Calculated properties

Calculations on a Zn atom (bonded to 3 O; to 4 O without the defect; 2.33 Å from the defect) at an O vacancy holding one H (charge -1; as H on metal; the missing O was bonded to 1 Ga and 2 Zn; nearest metals Ga at 1.7 Å, Zn at 2.0 Å, Zn at 2.3 Å, Zn at 2.8 Å and Ga at 3.6 Å) in amorphous Ga-Zn oxide (Ga:Zn = 1:1) with r²SCAN (remark: not checked against measurements; a learned potential made the glass; it may ionize in a larger cell; metals trap two of the electrons; without the cell's charged background, about 0.2 eV higher per unit of positive charge; with the core hole its sign may differ) yield a Zn 1s XPS binding energy shift (initial-state approximation) referenced to the mean of all Zn sites in the defect-free film of 0.94 eV and an initial-state ΔBE(Zn 1s) vs. the same atom without the defect of 1.50 eV.

Calculations on a Zn atom (with a share of the trapped electrons; neighbours O at 1.91, 1.94 and 2.07 Å; nearest metal In at 2.66 Å; 1.99 Å from the defect) at an O vacancy with one H 3.5 Å away (charge -1; as H on metal; the missing O was bonded to 1 In and 3 Zn; the metals nearest to the vacant site are In at 1.6 Å, In at 1.8 Å, Zn at 2.0 Å, Zn at 3.6 Å and In at 3.9 Å) in amorphous InGaZnO4 quenched at 270 K/ps with r²SCAN (remark: not checked against measurements; a learned potential made the glass; metals trap two of the electrons, and in HSE06 such forms are almost never as stable as charge +1; includes a lasting rearrangement of the glass; without the cell's charged background, about 0.2 eV higher per unit of positive charge; with the core hole its sign may differ) yield a Zn 1s XPS binding energy shift (initial-state approximation) referenced to the mean of all Zn sites in the defect-free film of 1.14 eV and an initial-state ΔBE(Zn 1s) vs. the same atom without the defect of 1.14 eV.